Computed values

ZrTi4Mn (#2) | GGA-PBEsol | density of states within about 0.4 eV of the Fermi level: 1.030 states/eV per atom
BaAgBiSe3 (#11) | SCAN+rVV10 | mean electron effective mass: 0.29 electron masses
BaRhSi2 (R-3m) | PET-OMAD-S (machine-learned potential) | lowest optical phonon at the zone centre (negative if imaginary): 102.3 cm⁻¹
B3AlP2Sb2 (#156) | GGA-PBEsol | bulk modulus: 106 GPa
Hf2BC (#38) | GGA-PBEsol | bulk modulus: 220 GPa
Cd3Zn2STe4 (#8), -1.2% biaxial strain in the (010) plane | r2SCAN meta-GGA | volume: 30 Å³ per atom
NbMoNi4Si6 (Pm) | MS-B86bl | volume: 14 Å³ per atom
PbSnSeTe (#25) | r2SCAN meta-GGA | formation energy: -0.4 eV per atom
TaTiNb4Si4 (P4/m) | r2SCAN meta-GGA | lattice constant a: 6.686 Å | lattice constant c: 3.501 Å | density: 7.563 g/cm³ | mean distance to the nearest neighbour: 2.521 Å | mean distance from Nb to its 6 nearest neighbours: 2.645 Å
AgHI2 (#140), on the lattice of KHI2 | DD-r2SCANH | calculated smallest direct gap: 2.643 eV
VNb3 (#225), on the lattice of TiNb3 | GGA-PBEsol | electron-phonon coupling constant λ: 1.628 | electrons' mean free path at 300 K: 1.724 nm
SrYScTe4 (P2/m) | evGW0@r2SCAN | calculated band gap: 1.8 eV
KAuC2 (#131), +2.4% biaxial strain in the (001) plane, other dimensions held | EV93 | mean electronic relative permittivity: 3.607 | long-wavelength refractive index (mean over directions): 1.899 | birefringence (extraordinary less ordinary index): -0.317
ZrAl2 (P6/mmm), -4.5% uniaxial strain along [1-100], other dimensions held | HSEsol | density of states within about 0.2 eV of the Fermi level: 0.277 states/eV per atom | mean Fermi velocity: 8.414 10⁵ m/s | energy relative to the unstrained cell: 28.63 meV/atom | uniaxial stress, positive in tension: -12.39 GPa
In3GaP3Sb (#160), +3% uniaxial strain along [1-100] | HSE06 hybrid DFT | calculated band gap: 0.5 eV
SrPb2O2I2 (#12), +1% biaxial strain in the (001) plane | HSE06 hybrid DFT | calculated band gap: 3.3 eV
MgTl2SiSe4 (I-42m) | SCAN+rVV10 | volume: 26 Å³ per atom
Ca3Zn3BiP2H3 (#146) | M11-L | calculated band gap: 1.6 eV
C7Si (R3m) | GGA-PBEsol (remark: without LO-TO splitting) | highest zone-center phonon frequency: 1267 cm⁻¹
Ba2SiGeO6 (#225) | r2SCAN meta-GGA | volume: 11 Å³ per atom
BaHOAt (C2/m) | r2SCAN+D3(BJ) | static dielectric constant: 7
Ga4Al2Sb3As3 (P-4m2) | GGA-PBEsol | formation energy: -0.2 eV per atom
SrAuCuGe2 (I-4m2) | HSE06 hybrid DFT | lowest optical phonon at the zone centre (negative if imaginary): 40.45 cm⁻¹
ScInAl2N4 (#10), -1% biaxial strain in the (001) plane | HSE06+BSE | refractive index at 589 nm with excitons: 2.676
Pd8SnGe (#12) | HSE03 | calculated band gap: 0.0 eV
TiV2MoSe6 (#146) | AM05 (remark: doubtful) | density of states within about 0.2 eV of the Fermi level: 0.662 states/eV per atom | spin polarisation near the Fermi level: 45.13 % | largest spin moment on one atom: 1.733 μB
Co4Ti3Fe (#229) | SevenNet-l3i5 (machine-learned potential) (remark: without LO-TO splitting) | highest zone-center phonon frequency: 225 cm⁻¹
Al4GaN5 (#71) | r2SCAN+D4 | volume: 8 Å³ per atom
MgBeSe2 (#8) | r2SCAN meta-GGA (remark: without LO-TO splitting) | highest zone-center phonon frequency: 502 cm⁻¹
VNb4N5 (P-6m2) | HISS | volume: 10 Å³ per atom
GaAl2N3 (#71), at 2 GPa | DFT-LDA | volume: 9 Å³ per atom
half-Heusler CuMgBi (F-43m), at 3 GPa | HSE06 hybrid DFT | lowest optical phonon at the zone centre (negative if imaginary): 152.3 cm⁻¹